Task: estimate the r2SCAN+rVV10 result for C8H4BrNO3 [Pna21].
Answer: formation energy -0.35 eV per atom

Q: What does DFT-r2SCAN give for LiBaGdS3 [Cmcm]?
A: The formation energy is -2.23 eV per atom.

Q: What does r2SCAN+rVV10 give for KAlP2S6 [Fdd2]?
A: The formation energy is -0.79 eV per atom.

Task: estimate the r2SCAN+U result for Bi2CoGaO6 [Cm].
Answer: formation energy -1.51 eV per atom

Task: estimate the DFT-r2SCAN result for MgZr2Pt [P4mm].
Answer: formation energy -0.56 eV per atom

Task: estimate the DFT-r2SCAN result for Cs4Rb3AgF8 [C2/m].
Answer: formation energy -2.61 eV per atom

Task: estimate the DFT-r2SCAN result for Mg2Ga2Al3 [C2/m].
Answer: formation energy -0.05 eV per atom

Task: estimate the r2SCAN+rVV10 result for C8H5BrO3 [P2_1/c].
Answer: formation energy -0.28 eV per atom

Q: What does DFT-r2SCAN give for Ca3Ga2Ge2 [Immm]?
A: The formation energy is -0.71 eV per atom.

Q: What does r2SCAN+rVV10 give for LiBa2UTe5 [Cmc2_1]?
A: The formation energy is -1.42 eV per atom.

Q: What does DFT-r2SCAN give for SrCa4O5 [C2/m]?
A: The formation energy is -3.15 eV per atom.

Task: estimate the r2SCAN+U+rVV10 result for Rb2ZnMnCl6 [Fm-3m].
Answer: formation energy -1.83 eV per atom

Q: What does r2SCAN+rVV10 give for Mg2GeBi [R3m]?
A: The formation energy is -0.17 eV per atom.

Q: What does DFT-r2SCAN give for Ir2Pt [I4/mmm]?
A: The formation energy is 0.05 eV per atom.

Task: estimate the r2SCAN+rVV10 result for La4N [Pm-3m].
Answer: formation energy -0.57 eV per atom

Q: What does DFT-r2SCAN give for P2I2O9 [Cc]?
A: The formation energy is -1.27 eV per atom.

Task: estimate the DFT-r2SCAN result for Zr4Co2In5 [P2/m].
Answer: formation energy -0.40 eV per atom

Q: What does r2SCAN+rVV10 give for In3SbTe2 [P-3m1]?
A: The formation energy is -0.31 eV per atom.

Q: What does DFT-r2SCAN give for CsLu2Cu3Se5 [Cmcm]?
A: The formation energy is -1.26 eV per atom.

Q: What does r2SCAN+rVV10 give for CeBr2Cl6 [C2/c]?
A: The formation energy is -1.27 eV per atom.

Q: What does DFT-r2SCAN give for quaternary Heusler CrFeCoGa?
A: The formation energy is 0.01 eV per atom.

Q: What does DFT-r2SCAN give for Mg3Au2Ge [P4/mmm]?
A: The formation energy is -0.42 eV per atom.

Task: estimate the r2SCAN+rVV10 result for C16H18Cl2N4 [P-1].
Answer: formation energy -0.05 eV per atom

Task: estimate the r2SCAN+U result for Tl2MoF5 [C2/c].
Answer: formation energy -2.40 eV per atom

Q: What does DFT-r2SCAN give for Ca2RhAu3Ga4 [P-4m2]?
A: The formation energy is -0.65 eV per atom.

Task: estimate the DFT-r2SCAN result for La4ZnAl2 [R-3m].
Answer: formation energy -0.27 eV per atom

Task: estimate the DFT-r2SCAN result for Li2MgGeS4 [Pmn2_1].
Answer: formation energy -1.20 eV per atom

Q: What does DFT-r2SCAN give for TbCoSn2 [P-1]?
A: The formation energy is -0.40 eV per atom.

Task: estimate the r2SCAN+rVV10 result for Na3Mg2PaTe6 [C2/m].
Answer: formation energy -1.09 eV per atom

Task: estimate the DFT-r2SCAN result for PrCuSn [P6_3/mmc].
Answer: formation energy -0.64 eV per atom

Q: What does DFT-r2SCAN give for γ-PbGe4O9?
A: The formation energy is -1.74 eV per atom.

Q: What does DFT-r2SCAN give for Ni2Pt3Zn4 [C2/m]?
A: The formation energy is -0.40 eV per atom.